With r²SCAN+rVV10, we obtain for C28Cl6OP10 (P3, #143) a density of 2.16 g cm⁻³, an E_compound − E_competing phases of 27 meV/atom and an atomization energy per atom of 6.02 eV atom⁻¹. With r²SCAN+rVV10, we obtain for HNiRbSe2 (Pnma, #62) a density of 4.16 g cm⁻³, an E_compound − E_competing phases of 95 meV/atom and an atomization energy per atom of 3.24 eV atom⁻¹. Calculations on Cl6LaY (P21/m, #11) with r2SCAN yield a density of 3.60 g cm⁻³ and an atomization energy per atom of 4.67 eV atom⁻¹. Calculations on strontium diazenide (SrN2) (I4/mmm, #139) with PBE yield a density of 4.13 g cm⁻³, an E_compound − E_competing phases of 10 meV/atom, an atomization energy per atom of 4.53 eV atom⁻¹ and a D(EF) of 0.51 per eV per atom. With rev-vdW-DF2, we obtain for CuH2Zr2 (I4/mmm, #139) a density of 6.63 g cm⁻³, an E_compound − E_competing phases of 38 meV/atom and a D(EF) of 0.78 per eV per atom. Calculations on cubic antiperovskite AsMg3N with r²SCAN+rVV10 yield a density of 3.64 g cm⁻³, an E_compound − E_competing phases of -49 meV/atom and an atomization energy per atom of 3.58 eV atom⁻¹. With PBE, we obtain for F7SmZr (P21, #4) a density of 4.12 g cm⁻³ and an E_compound − E_competing phases of -13 meV/atom. Calculations on LuNi5 (P6/mmm, #191) with r2SCAN yield a density of 10.04 g cm⁻³, an E_compound − E_competing phases of -15 meV/atom, an atomization energy per atom of 4.90 eV atom⁻¹ and a D(EF) of 0.72 per eV per atom. Calculations on Li3O9Ti4 (C2/m, #12) with r2SCAN yield a density of 3.75 g cm⁻³, an E_compound − E_competing phases of 19 meV/atom, an atomization energy per atom of 6.09 eV atom⁻¹ and a D(EF) of 0.17 per eV per atom. Calculations on wurtzite magnesium sulfide with r2SCAN yield a density of 2.06 g cm⁻³, an E_compound − E_competing phases of 23 meV/atom and an atomization energy per atom of 3.99 eV atom⁻¹. As measured, MgS (Fm-3m) has a cohesive energy of 739 kJ/mol (heats of formation). As measured, MgS (cubic, Fm-3m) has a density of 2.68 g/cm³ (298 K). Calculations on Ir2LuPa (Amm2, #38) with r2SCAN yield a density of 16.04 g cm⁻³, an E_compound − E_competing phases of 17 meV/atom, an atomization energy per atom of 7.23 eV atom⁻¹ and a D(EF) of 0.80 per eV per atom. Calculations on Ba2I12Sr5 (P-3m1, #164) with r2SCAN yield a density of 3.85 g cm⁻³, an E_compound − E_competing phases of 61 meV/atom, an atomization energy per atom of 3.31 eV atom⁻¹ and a D(EF) of 0.11 per eV per atom. Calculations on BaMnO6Si2 (P21, #4) with r²SCAN+U yield a density of 4.14 g cm⁻³ and an E_compound − E_competing phases of 41 meV/atom. Calculations on hexagonal cesium chromium trichloride (P63/mmc, #194) with PBE yield a density of 3.30 g cm⁻³, an E_compound − E_competing phases of 83 meV/atom and an atomization energy per atom of 3.25 eV atom⁻¹. With PBE, we obtain for K2NaOsO6 (Fm-3m) a density of 4.25 g cm⁻³, an E_compound − E_competing phases of 80 meV/atom, an atomization energy per atom of 4.28 eV atom⁻¹ and a D(EF) of 0.71 per eV per atom. Calculations on SiZr3 (Pm-3n, #223) with r2SCAN yield a density of 6.24 g cm⁻³, an atomization energy per atom of 5.79 eV atom⁻¹ and a D(EF) of 1.12 per eV per atom.